SevenNet-0 (machine-learned potential) run on Mn2CoAu intermetallic (space group P4/mmm, #123) (remark: not the ground state; doubtful: it relaxed to a cell whose proportions differ from the given one's by over 8%; without LO-TO splitting) finished: ω_max(Γ) = 271 cm-1
r2SCAN run on rock-salt LuBi (space group Fm-3m, #225) finished: formation energy per atom = -0.93 eV atom⁻¹
r²SCAN+D3(BJ) run on ordered Hg0.5Zn0.5Se0.5Te0.5 (space group R3m, #160) finished: elastic modulus C44 = 15.71 GPa, isotropic Poisson ratio (VRH) = 0.340, polycrystalline P-wave velocity = 3.341 km s⁻¹, speed of sound (shear waves, polycrystal) = 1.643 km s⁻¹, Debye temperature from elastic constants = 179.9 K
PBE run on MgCdAl4O8 (space group F-43m), neutral Li interstitial, 28-atom cell, from the pure elements finished: formation energy E_f = 2.81 eV
PBE run on fcc Ni, Ag_Ni center, sublattice concentration 1/27 finished: electronic density of states near the Fermi level (within about 0.4 eV) = 1.535 states/eV per atom, degree of spin polarisation around EF = -69.02 %, net spin magnetic moment per cell = 16.49 μB, highest spin moment of any atom = 0.662 μB
PBE run on platinum nickel germanide PtNiGe2 (space group Pmc2_1, #26), (010)-oriented surface, 18.2 Å thick film finished: electronic density of states near the Fermi level (within about 0.2 eV) = 0.448 states/eV per atom
r²SCAN+D3(BJ) run on lutetium hydride LuH2, (111) thin film, roughly 14 Å in thickness, outermost H sites occupied by Br finished: electronic density of states near the Fermi level (within about 0.2 eV) = 0.134 states/eV per atom
WC run on Heusler AuAgZn2, (110)-oriented surface, 4.4 Å thick film (remark: doubtful: it includes the strain energy of another functional's geometry) finished: surface energy γ = 0.94 J m⁻²
PBEsol run on hcp Tb (space group P63/mmc) (remark: not the ground state; doubtful: the run may have ended in a false, metastable or unconverged electronic or spin state) finished: net magnetic moment μ = 7.05 Bohr magnetons per atom; vs lab value: saturation moment per atom 9.34 μB (magnetization)
PBE+D3(BJ) run on tetragonal Bi2Pd, 2D form, 4 layers thick finished: electronic density of states near the Fermi level (within about 0.2 eV) = 0.415 states/eV per atom
PBE run on rock-salt PbSe, (001)-oriented surface, 15.4 Å thick film finished: calculated direct gap Eg,dir = 0.658 eV; vs lab value: bulk PbSe (rocksalt, Fm-3m): smallest direct gap 0.29 eV (300 K, direct)
rSCAN run on ordered In0.5Ga0.5N, (11-20) thin film, roughly 8 angstroms thick, using the ordered phase's crystallographic axes finished: calculated direct gap Eg,dir = 1.031 eV
LDA run on WSeTe (space group Imm2, #44) finished: calculated VBM–CBM gap = 0.84 eV
r²SCAN+rVV10 run on PdTeSe (space group P3m1, #156), I_Se center, sublattice concentration 1/9 (remark: doubtful: it includes the strain energy of another functional's geometry) finished: substitution energy E_sub = 0.31 eV
PBE run on ordered Sn0.25Ge0.75 (space group Cm, #8) finished: lattice parameter a = 7.345 Å, unit cell dimension b = 4.240 Å, c = 7.356 Å, crystallographic density Dx = 5.175 g/cm^3, ⟨dNN⟩ = 2.547 Å, average distance from Ge to its 4 nearest neighbors = 2.583 Å
PBE run on ordered InP0.5Sb0.5 (space group R3m, #160), (11-20)-oriented surface, 8.8 Å thick film (remark: doubtful: it includes the strain energy of another functional's geometry) finished: surface energy γ = 0.37 J m⁻²
PBE run on TiTaRu2 (space group P4/mmm), (110) surface, 8.8 Å film finished: surface energy γ = 2.23 J m⁻²
PET-OMat-S (machine-learned potential) run on ordered CaMg0.5Cd0.5NI (space group Cmm2, #35) finished: formation energy per atom = -0.72 eV atom⁻¹
PBE run on BP (space group P6_3/mmc, #194), 2D form, 4 layers thick (remark: doubtful: the gap is so narrow that the bands may be inverted) finished: average electron effective mass = 0.04 m_e
SevenNet-0 (machine-learned potential) run on tetragonal HfO2, (100)-oriented surface, 8.8 Å thick film finished: surface energy γ = 1.36 J m⁻²
PBE run on Cs2O (space group R-3m), (11-20) surface, 10.7 Å film finished: ⟨dNN⟩ = 2.703 Å, slab thickness between the outermost nuclei = 8.835 Å, minimum nearest-neighbour distance = 2.583 Å
PET-OMAD-S (machine-learned potential) run on TiNb2TaAl8 intermetallic (space group Cm, #8) finished: formation energy per atom = -0.35 eV atom⁻¹
PET-MAD-S 1.6 (machine-learned potential) run on Hf2ZrAl (space group Pmm2), Sc substituting for Hf (next to 4 Al, 6 Hf and 2 Zr), 1 in 16 finished: substitution energy E_sub = 0.01 eV
PBE run on platinum bismuth sulfide Pt3Bi2S2 (space group I2_13, #199), Br_S center, sublattice concentration 1/8 finished: lattice parameter a = 8.607 Å, mean dopant-site bond length (CN = 3) = 2.561 Å, relative change in volume per atom = 1.605 %